Calculated properties

## wurtzite-structure GaN with 16.7% of its cation sites occupied by Sc, (0001) film at -3% biaxial strain, one quasi-random Ga40Sc8N48 cell
LDA results
remark: not checked against measurements
kt2 (electromechanical coupling): 0.9 %